Calculated properties

* ordered Ta0.5Nb0.5As0.5P0.5 [Pmm2]: DFT (PBEsol) formation energy per atom -0.87 eV atom⁻¹
* Y3PdCd2 [P4/mmm]: DFT (r2SCAN) formation energy per atom -0.57 eV atom⁻¹
* SrMgCuZn [R3m]: WC formation energy per atom -0.09 eV atom⁻¹
* LuOI [P4/nmm]: BEEF-vdW formation energy per atom -2.77 eV atom⁻¹
* Y3ScO [Pm-3m]: MS2 formation energy per atom -1.18 eV atom⁻¹
* CaLaRhCo [Amm2]: WC (remark: doubtful: it includes the strain energy of another functional's geometry) formation energy per atom -0.18 eV atom⁻¹
* Ga3Sb2 [P-3m1]: WC (remark: doubtful: it includes the strain energy of another functional's geometry) formation energy per atom 0.03 eV atom⁻¹
* RbNaZnF6 [P312]: WC (remark: doubtful: a missing or small moment may come from starting with too little spin, or none) formation energy per atom -1.93 eV atom⁻¹
* ordered Mg0.5Zn0.5RbF3 [Fm-3m]: hybrid DFT (HSE06) formation energy per atom -3.04 eV atom⁻¹
* ordered BaIn0.5Ga1.5 [Cm]: PET-OMat-S (machine-learned potential) formation energy per atom -0.46 eV atom⁻¹
* ordered GaP0.25As0.25Sb0.5 [R3m]: SevenNet-l3i5 (machine-learned potential) formation energy per atom -0.21 eV atom⁻¹
* ordered La3P2Te0.5Se0.5 [C2/m]: optB86b-vdW (remark: doubtful: it includes the strain energy of another functional's geometry) formation energy per atom -1.74 eV atom⁻¹
* CoNiB2 [Amm2]: hybrid DFT (HSE06) formation energy per atom -0.14 eV atom⁻¹
* NbPt2S2Se4 [P3m1]: vdW-DF2 (remark: doubtful: it includes the strain energy of another functional's geometry) formation energy per atom -0.39 eV atom⁻¹
* AcZn2PAs2N2 [Fmm2]: PET-OMat-S (machine-learned potential) formation energy per atom -0.38 eV atom⁻¹
* La2GaSi2 [P4/mbm]: DFT (PBEsol) formation energy per atom -0.68 eV atom⁻¹
* MgCd2BeTe4 [Pm]: PET-MAD-S 1.6 (machine-learned potential) formation energy per atom -0.64 eV atom⁻¹
* LiLuNiSn [F-43m]: hybrid DFT (HSE06) formation energy per atom -0.65 eV atom⁻¹
* Mg2CdZnSe4 [Cm]: SevenNet-0 (machine-learned potential) formation energy per atom -0.95 eV atom⁻¹
* ordered In0.5Ga0.5Sb [Cm]: DFT (PBEsol) formation energy per atom -0.08 eV atom⁻¹
* BaPtInSn2 [Imm2]: r2SCAN+D3(BJ)+SOC formation energy per atom -0.73 eV atom⁻¹
* ScCuPtSn [F-43m]: PET-MAD-S 1.6 (machine-learned potential) formation energy per atom -0.71 eV atom⁻¹
* NaRhTe2 [P-3m1]: SCAN+rVV10 formation energy per atom -0.69 eV atom⁻¹
* GaB2P3 [P3m1]: DFT (PBEsol) formation energy per atom -0.20 eV atom⁻¹